aluminum nitride (P6_3mc, #186), (10-10) cleavage through a layer of substitutional C on Al sites, wurtzite phase, C areal density 1.62 nm⁻², i.e. 1 per 4 in-plane primitive cells, no net charge, cleavage between atomic layers separated by 1.79 Å, mixed Al/N termination on each side | HSE06 on r²SCAN geometries (remark: not checked against measurements; may depend on the slab's thickness) | relaxed ΔW_sep per C atom (bulk-to-surface E_seg, negative if embrittling): -3.75 eV | relative change in relaxed work of separation with respect to the pure crystal: -20.8 % | ideal work of separation to form two relaxed surfaces: 3.70 J/m²